Simulation summary

tetragonal FeCu₄Se₄ [I4̄2m, No. 121] / DFT (PBEsol) / ΔHf -0.16 eV per atom
orthorhombic RbBeCl₃ [Cmc2₁, No. 36] / PET-OMAD-S (machine-learned potential) / ΔHf -1.73 eV per atom
trigonal Ag₅Cu₄ [P3̄m1, No. 164] / DFT (PBEsol) / ΔHf 0.09 eV per atom
hexagonal ScZn₂ [P6/mmm, No. 191] / DFT (r2SCAN) / ΔHf -0.42 eV per atom
rhombohedral SiSbTe₃ [R3̄, No. 148] / DFT (LDA) (remark: doubtful: it includes the strain energy of another functional's geometry) / ΔHf -0.08 eV per atom
hexagonal LuPdPb [P6̄2m, No. 189] / SevenNet-l3i5 (machine-learned potential) / ΔHf -0.68 eV per atom
tetragonal Ca₄Cd₃HgGe₄ [I4̄2m, No. 121] / DFT (r2SCAN) / ΔHf -0.49 eV per atom
rhombohedral CoPt₃Al₄ [R3, No. 146] / DFT (PBEsol) / ΔHf -0.87 eV per atom
MgPd6Ag5 [Cmmm] / DFT (PBEsol) / ΔHf -0.17 eV per atom
tetragonal La₂Nb₂O₅S₂ [I4/mmm, No. 139] / DFT (LDA) (remark: doubtful: it includes the strain energy of another functional's geometry) / ΔHf -2.88 eV per atom
tetragonal Sc₃AuAl₂ [P4/mmm, No. 123] / DFT (PBEsol) / ΔHf -0.58 eV per atom
monoclinic Sc₄SbTeSeS [P2/m, No. 10] / PET-MAD-S 1.6 (machine-learned potential) / ΔHf -1.59 eV per atom
monoclinic Sc₂Ta₃C₄ [C2/m, No. 12] / DFT (r2SCAN) / ΔHf -0.85 eV per atom
monoclinic SnSi₆C [Cm, No. 8] / PET-OMat-S (machine-learned potential) / ΔHf 0.21 eV per atom
orthorhombic MgZn₂S₂Se [Imm2, No. 44] / DFT (r2SCAN) / ΔHf -1.14 eV per atom
tetragonal Cs₄RuO₄ [I4/m, No. 87] / DFT (PBEsol) (remark: not the ground state) / ΔHf -1.25 eV per atom
monoclinic Rb₂TeO₂F₄ [C2/m, No. 12] / hybrid DFT (HSE06) / ΔHf -2.10 eV per atom
AuBi2F12 [P-1], sheet, 1 layer / HSE06+D3(BJ) (remark: doubtful: it includes the strain energy of another functional's geometry) / ΔHf -1.45 eV per atom
monoclinic La₃Mo₂WN₆ [C2/m, No. 12] / DFT (r2SCAN) / ΔHf -1.18 eV per atom
hexagonal KCuTe [P6̄m2, No. 187] / DFT (r2SCAN) / ΔHf -0.70 eV per atom
orthorhombic Sn₅GeSi₆C₄ [Fmm2, No. 42] / DFT (r2SCAN) / ΔHf 0.58 eV per atom
tetragonal CuNi₂AlTe₄ [I4̄, No. 82] / DFT (PBEsol) / ΔHf -0.13 eV per atom
monoclinic FeCuTi₄Si₄ [Cm, No. 8] / PET-OMat-S (machine-learned potential) / ΔHf -0.63 eV per atom
tetragonal RhCo₂ [P4/nmm, No. 129] / DFT (LDA) (remark: doubtful: it includes the strain energy of another functional's geometry) / ΔHf 0.09 eV per atom